Formula, Symmetry, System, Theory, Remark, Result
Al(CH₃CH(CH₂)CH₃)F₂ on the Al-terminated RuAl(100) surface, -, -, optB88-vdW//rev-vdW-DF2, the same calculation in rev-vdW-DF2 missed its lab check, "adsorbate binding energy (negative = attractive) -2.69 eV; ΔE_f [Al(s), CH₄(g), HF(g), H₂(g) reference] -3.11 eV"
bare C54-TiSi2(001), -, "reaction HfCl4 → HfCl3* + Cl* at a full inhibitor layer of trimethoxy(propyl)silane (bound by Si(nPr)(OMe)3 → SiC5H13O2* + CH3O*; 1.3 per nm²), 1.57 nm² cell, gas at 10 Pa", transition-state theory on optB88-vdW//r²SCAN+rVV10, "not checked against measurements; from a constrained structure, not a true saddle; the inhibitors move aside, over an unknown barrier; the slab has a lower form; with estimated vibrations", "log10 of the net rate per site in s⁻¹ at 150 °C, ignoring competing reactions 4.2; log10 of the net rate per site in s⁻¹ at 250 °C, ignoring competing reactions 4.1; log10 of the net rate per site in s⁻¹ at 350 °C, ignoring competing reactions 4.1"
amorphous indium gallium zinc oxide with an atomic ratio of In:Ga:Zn = 1:1:2, -, "In atom (with a share of the trapped electrons; neighbours O at 2.14, 2.14, 2.39 and 2.46 Å; nearest metal Zn at 2.60 Å; 1.85 Å from the defect) at an O vacancy holding one H (charge -1; as H on metal; the missing O was bonded to 2 In and 2 Zn; nearest metals Zn at 1.6 Å, In at 1.9 Å, Zn at 2.3 Å, In at 2.8 Å and Zn at 3.5 Å)", r²SCAN ΔSCF, "not checked against measurements; a learned potential made the glass; metals trap two of the electrons, and in HSE06 such forms are almost never as stable as charge +1; without the cell's charged background, about 0.2 eV higher per unit of positive charge", indium 3d core-level binding energy minus its mean value in the film without defects -0.41 eV
molecule of O₂ occupying an interstice in an amorphous oxide of In and Zn in the atomic ratio 5:1, -, "at a site beside a void where it rests at charge 0 as a triplet O2 molecule, with O bonded to In at 2.64 Å, and O bonded to In at 2.47 Å", DD-PBE0, "a learned potential made the glass; not checked against measurements, and a related check on crystals missed; one site in one model", charge-state transition level (0/−) under the CBM 0.85 eV
"cleavage of iodine from surface-bound SiI₂OH, with SiIOH and I both staying adsorbed, on tetragonal MoSi₂(112) terminated by silicon", -, -, rev-vdW-DF2, -, "stretched Si-I bond length in the TS geometry (bond breaking) 2.88 Å; magnitude of the TS imaginary frequency with the slab atoms held fixed 7 cm-1; net QTAIM charge on the adsorbate in the transition state -0.35 e; ZPE correction to E_a,fwd 0.01 eV"
an isolated pair of neutral Ir and Tl atoms, -, "lowest electronic state found, spin-unrestricted", scalar-relativistic ωB97M-V, unlike r2SCAN's, net number of unpaired spins at a separation of 0.45 Å 2; net number of unpaired spins at a separation of 1.8 Å 0.00
solid MgF₂, P42/mnm, etch reaction MgF2(s) + 2 HBr(g) → MgBr2(g) + 2 HF(g), ωB97M-V//r²SCAN+rVV10, only r2SCAN+rVV10 has a lab check's verdict, overall reaction energy per removed atom 3.58 eV
"aqueous conversion of [NiCl2(H2O)4]⁺ (octahedral, doublet) to [NiCl2(H2O)3]⁺ (square pyramidal, quartet)", -, balanced by liquid water, LC-ωPBE-D3(BJ)/SMD//B3LYP-D4 with no outer waters, not checked against measurements; spin-contaminated, standard Gibbs energy difference (products − reactants) at 25 °C 38.0 kJ/mol
bare Ru(0001) slab, -, "reaction C2H3O2* + H2O → AcOH + OH* at a full inhibitor layer of acetic acid (bound by AcOH → C2H3O2* + ½ H2; 7.6 per nm²), 1.57 nm² cell, gas at 10 Pa", transition-state theory on rev-vdW-DF2//r²SCAN+rVV10, r2SCAN+rVV10 missed its lab check on layers' densities and losses; includes a rearrangement of the surface, "Arrhenius activation energy at 250 °C, relative to the adsorbed state 1.14 eV; log k (base 10, k in s⁻¹) for the surface reaction from the adsorbed state at 250 °C 2.7"
hydrogen-covered InP(001)-(2×2) surface, -, "reaction As4(g) → As4* (adsorption of a growth species), one H on each dimer, 1.39 nm² cell", rev-vdW-DF2//r²SCAN+rVV10, not checked against measurements, adsorption energy (negative if bound) -0.59 eV
gaseous ReO2Me, -, name: methyldioxorhenium, PBE0-D3(BJ)//ωB97X-D3(BJ), -, VIE 9.15 eV
gas-phase ion-pair formation e⁻ + Hf(MeCp)(NMe2) → Hf(MeCp)⁺ + NMe2⁻ + e⁻, -, -, ωB97M-V//ωB97X-D3(BJ), not checked against measurements; a ground state's spin is unsure; spin-contaminated, reaction threshold energy from thermochemistry at 0 K 9.26 eV